Q: What does r²SCAN give for the (010) surface of SnGe3O8 (space group Immm) (ending in 2 O over SnGe3O4)?
A: The occupied surface-state energy relative to the VBM is 0.23 eV and the azimuthally averaged tensile surface stress is 1.1 N/m.